Calculated properties

Formula  Symmetry  Method  Theoretical smallest direct gap [eV]
SnH4  C2/c  LDA  4.307
KTlCu4Nb2S8  Pm  DD-RSH-CAM+SOC  3.061